Computed values

compound  functional  remark  energy change when the adatom swaps with a surface atom [eV]
single Ru adatom on the Cu(100) surface whose outermost layer is one-quarter Co  DFT-PBEsol  the added element's arrangement is assumed  -0.689